one H$_2$O molecule on a suspended 1H-MoS$_2$ monolayer with a nanopore of one ring, three Mo and three S columns missing by r²SCAN+rVV10 (remark: the empty sheet may be in a higher spin state; the gas bonds to the opening on its way, and may stay there; the molecule can also react with the sheet) → change in zero-point energy on going from the free gas to the transition state for passing through 0.060 eV